Crystal, Space group, Case, Method, Remark, Result
Ni2PtMo, I-4m2, "(100) surface plane, 7.3 Å film", BEEF-vdW, "doubtful: the average over energy may be far from the value at the Fermi level itself, and can even change the other way", density of states within about 0.2 eV of the Fermi level 1.044 states/eV per atom
Al3Ru8Ti5, P2/m, "point defect Ga_{Al} (site 2 of 2), 1 in 6", r2SCAN, -, lattice constant a 6.790 Å; lattice constant b 3.050 Å; lattice constant c 10.90 Å; mean distance from the doped site to its 14 nearest neighbours 2.793 Å; change in volume per atom 0.081 %
Ag2Au2Mg3, C2/m, "point defect Ca_{Mg} (next to 2 Ag, 6 Au and 6 Mg), 1 in 12", PBEsol, -, lattice constant a 8.009 Å; lattice constant b 4.625 Å; lattice constant c 7.238 Å; mean distance from the doped site to its 14 nearest neighbours 3.087 Å; change in volume per atom 2.499 %
BaNiRuGe2, I-4m2, -, r2SCAN+rVV10, -, density of states within about 0.4 eV of the Fermi level 0.346 states/eV per atom
In2Rh3Hf, Cmmm, -, r2SCAN, -, formation energy -0.7 eV/atom
Mg3CaSr2, P4/mmm, "(110) surface plane, 5.7 Å film", r2SCAN, -, work function 2.7 eV
Ga2Cu5Mg, P4/mmm, -, r2SCAN, -, density of states within about 0.4 eV of the Fermi level 0.245 states/eV per atom
NiPtCoFe, I-4m2, -, HISS, -, largest spin moment on one atom 3.478 μB
AlPd7Ge2, I4/mmm, "(100) surface plane, 6.0 Å film", r2SCAN+D3(BJ)-ATM, -, work function 4.7 eV
IrPS3Se, C2/m, -, MACE-MPA-0+D3(BJ) (machine-learned potential), -, shear modulus (Hill average) 13.96 GPa; Young's modulus (Hill average) 37.57 GPa; Poisson's ratio (Hill average) 0.346
ordered Sr4.5Ca0.5Si3, C2/m, "point defect Ba_{Sr} (4-fold site), 1 in 18", HSEsol, -, density of states within about 0.4 eV of the Fermi level 0.318 states/eV per atom
InS, Pnnm, "point defect Ir_{S}, 1 in 16", mBEEF, doubtful: it includes the strain energy of another functional's geometry, substitution energy 4.0 eV